- BaGaSb (space group P3m1): r²SCAN+rVV10 average second-order on-site IFC of Ba atoms 66 N/m, average second-order on-site IFC of Ga atoms 82 N/m, average second-order on-site IFC of Sb atoms 80 N/m
- BaSrNF (space group R3m): r2SCAN meta-GGA average second-order on-site IFC of Ba atoms 100 N/m, average second-order on-site IFC of Sr atoms 101 N/m, average second-order on-site IFC of N atoms 91 N/m, average second-order on-site IFC of F atoms 30 N/m
- Cu₂CoSiO₅ (space group C2/m): r²SCAN+U average second-order on-site IFC of Cu atoms 214 N/m, average second-order on-site IFC of Co atoms 159 N/m, average second-order on-site IFC of Si atoms 688 N/m, average second-order on-site IFC of O atoms 269 N/m
- P (space group P-3m1): r²SCAN+rVV10 average second-order on-site IFC of P atoms 189 N/m